First-principles data

α-alumina in R3̄c, vacancy-Cl pair (v_Al–Cl_O), charge -1, spin 1/2, about C1 symmetry, nucleus: O with 4 Al at 1.85 to 2.08 Å, 2.31 Å from the atom with the most spin
functional: HSE06
¹⁷O A_iso: -28.7 MHz
b(¹⁷O) in A∥ = a + 2b: -19.6 MHz
¹⁷O CQ: 3.10 MHz
nuclear quadrupole coupling asymmetry η: 0.53
net spin within the atom's Voronoi cell: 0.111 electrons
PAW-sphere s spin population of the atom: 0.004 electrons

B-niobium pentoxide in C2/c, interstitial B
functional: r²SCAN
remark: a lower state may be missing
number of unpaired electrons per defect of charge +3: 0.0
number of unpaired electrons per defect of charge +2: 1

SiCl₂I* ⟶ SiCl₂* + I* at the Ni-terminated (100) facet of δ-phase Ni₂Si (lattice constants b < a < c)
functional: harmonic transition-state theory on r2SCAN+rVV10//rev-vdW-DF2
remark: the same calculation in rev-vdW-DF2 missed its lab check on barriers; a bond is so stretched that an adsorbate may be little more than its pieces
lg(k_fwd/s⁻¹) at 200 °C: 9.9
lg(k_fwd/s⁻¹) at 300 °C: 10.4
lg(k_fwd/s⁻¹) at 400 °C: 10.8

C₂H₅ adsorbed on Al/Sc-terminated Al₃Sc(111), A = 1.16 nm²
functional: rev-vdW-DF2
surface work function at 5.2 adsorbates/nm²: 3.27 eV
Δq_Bader per adsorbate (mean, negative for electron gain) at 5.2 nm⁻²: -0.75 e
surface work function at 6.0 adsorbates/nm²: 3.36 eV
Δq_Bader per adsorbate (mean, negative for electron gain) at 6.0 nm⁻²: -0.74 e
surface work function at 6.9 adsorbates/nm²: 3.41 eV
Δq_Bader per adsorbate (mean, negative for electron gain) at 6.9 nm⁻²: -0.74 e